Computed values

OFR2 predicts that Mo₃V₄ [I4/mmm] has a DOS near EF (about ±0.2 eV) of 1.021 states/eV per atom. PBEsol+SOC gives BiTe [Fm3̄m] ((001)-plane biaxial strain: -1.5%) a DOS near EF (about ±0.2 eV) of 0.559 states/eV per atom and an avg. Fermi velocity vF of 10.72 10⁵ m/s. r²SCAN gives NiCoZr₂Si₂ [C2/m] (ε_[100] = -0.75%, uniaxial) a DOS near EF (about ±0.2 eV) of 0.525 states/eV per atom, an energy relative to the unstrained structure of 0.730 meV/atom and an axial stress under uniaxial loading (tensile positive) of -2.214 GPa. HSE predicts that W₂B₃ [Cmcm] (in the Cr₂B₃ lattice) has a DOS near EF (about ±0.2 eV) of 0.259 states/eV per atom. GGA-PBEsol gives W₅Ti [C2/m] a DOS near EF (about ±0.2 eV) of 0.441 states/eV per atom, a G_VRH of 129.0 GPa, a Young's modulus E in the Hill approximation of 335.8 GPa, a Poisson's ratio νH in the Hill approximation of 0.301, an isotropic aggregate VP of 5.137 km s⁻¹ and an aggregate shear-wave velocity VS of 2.740 km s⁻¹. optB88-vdW gives Li₃Ag₅ [P4/mmm] a DOS near EF (about ±0.2 eV) of 0.353 states/eV per atom. r²SCAN gives Co₈Ir [I4/mmm] a DOS near EF (about ±0.2 eV) of 0.721 states/eV per atom, an electron spin polarization in an energy window around EF of -61.59 % and a largest local spin magnetic moment μ_spin of 1.993 μB. PBEsol+SOC predicts that NbHf2Se2Te4 [P3m1] has a DOS near EF (about ±0.2 eV) of 0.644 states/eV per atom. r2SCAN+D3(BJ) gives TiTaS2Te2 [P3m1] (on the lattice of ZrTaS2Te2) a DOS near EF (about ±0.2 eV) of 0.639 states/eV per atom. GGA-PBEsol predicts that ordered Sn₂.₅Si₁.₅Pb [Imm2] (in the Sn₅Ge₂Si₃ lattice) has a DOS near EF (about ±0.2 eV) of 0.178 states/eV per atom. LDA predicts that TcK₂F₆ [P3̄m1] (remark: doubtful: the average over energy may be far from the value at the Fermi level itself, and can even change the other way) has a DOS near EF (about ±0.2 eV) of 1.711 states/eV per atom. LDA gives Co₅Ta₄Ti [P4/mmm] a DOS near EF (about ±0.2 eV) of 0.973 states/eV per atom. WC predicts that BaSbAs₂ [C2/m] has a DOS near EF (about ±0.2 eV) of 0.107 states/eV per atom. GGA-PBEsol gives Cu3InSnBi [R3] (on the lattice of Au3InSnBi) (remark: doubtful) a DOS near EF (about ±0.2 eV) of 0.439 states/eV per atom. MS-B86bl predicts that Cu₂AuCd₃Mg₂ [C222] has a DOS near EF (about ±0.2 eV) of 0.231 states/eV per atom. r2SCAN+rVV10 gives SnVS₃Se [Pm] (in the TaSnS₃Se lattice) a DOS near EF (about ±0.2 eV) of 0.243 states/eV per atom, an electron spin polarization in an energy window around EF of 74.29 % and a largest local spin magnetic moment μ_spin of 1.307 μB. MS-PBEl gives CaLaFe4Pb4 [P4/mmm] a DOS near EF (about ±0.2 eV) of 0.750 states/eV per atom, an electron spin polarization in an energy window around EF of -36.84 % and a largest local spin magnetic moment μ_spin of 2.905 μB. r²SCAN predicts that CuAu₂Y₃Mg₃ [P6̄2m] ((112̄0)-plane biaxial strain: -1.2%) has a DOS near EF (about ±0.2 eV) of 0.716 states/eV per atom, an energy relative to the unstrained structure of 2.087 meV/atom and an avg. in-plane stress (+ = tension) of -1.297 GPa. r2SCAN+SOC predicts that AuSrAs [P6̄m2] has a DOS near EF (about ±0.2 eV) of 0.196 states/eV per atom and an avg. Fermi velocity vF of 3.659 10⁵ m/s. LDA gives HfN [P6̄2m] ((0001)-plane biaxial strain: -1.5%) (remark: doubtful: the average over energy may be far from the value at the Fermi level itself, and can even change the other way) a DOS near EF (about ±0.2 eV) of 0.567 states/eV per atom. optPBE-vdW gives ordered ScSe₀.₂₅S₀.₇₅ [Cmmm] a DOS near EF (about ±0.2 eV) of 0.517 states/eV per atom. r²SCAN gives Al₅Cu₃NiRh [P4mm] ((100)-plane biaxial strain: -1%) a DOS near EF (about ±0.2 eV) of 0.285 states/eV per atom, an energy relative to the unstrained structure of 1.171 meV/atom and an avg. in-plane stress (+ = tension) of -1.556 GPa. mBEEF predicts that CuGdSi [P6₃/mmc] ((101̄0)-plane biaxial strain: -4.5%) has a DOS near EF (about ±0.2 eV) of 0.306 states/eV per atom, an electron spin polarization in an energy window around EF of 51.48 % and a largest local spin magnetic moment μ_spin of 6.912 μB. GGA-PBEsol gives InFeY₃ [Pm3̄m] a DOS near EF (about ±0.2 eV) of 0.806 states/eV per atom.